DFT results

## CrIr4Rh2Pd intermetallic (P-4m2)
r²SCAN results
remark: doubtful
energy of mixing ΔE_mix (reference states: CrRh6Pd and CrIr6Pd, both in space group P4/mmm): -9.474 meV atom⁻¹